Calculated properties

Calculations on ordered In0.5Ga0.25Al0.25As0.5P0.5 (Pmm2, #25) with PBE+D3 yield an excess enthalpy over a mechanical mixture of Pmm2 In2GaAlAs4 and Pmm2 In2GaAlP4 of 7.531 meV atom⁻¹.